First-principles data

compound; space group; case; functional; elastic strain energy [meV atom⁻¹]; average in-plane stress (tensile positive) [GPa]
Ta2CrC3; Immm; +2% biaxial strain in the (001) plane; MACE-MPA-0 (machine-learned potential); 13.09; 9.889
zinc-blende GaSb; F-43m; -4.5% biaxial strain in the (111) plane, other dimensions held; CHGNet 0.3.0+D3(BJ) (machine-learned potential); 43.44; -7.039